At the r2SCAN ΔSCF on r2SCAN+rVV10 geometries level, an Al atom (in C4H10AlO; bonded to O and C, and to 3 O of the surface) of the adsorbed product of the step O-H* + AlMe2(OiPr) → O-AlMe(OiPr)* + CH4 on hydroxylated α-Al<sub>2</sub>O<sub>3</sub>(0001) termination with 15.3 μ-OH/nm² (areal coverage of 0.73 per square nanometer) (remark: its lab check passed, but had no case like this; the product may have lower forms) shows a core-level Al 2p3/2 binding-energy shift (relative to the substrate's own line) of 0.01 eV, an initial-state part of the Al 2p3/2 shift (relative to the substrate's own line) of -0.20 eV and a final-state (screening) part of the Al 2p3/2 shift (relative to the substrate's own line) of 0.21 eV.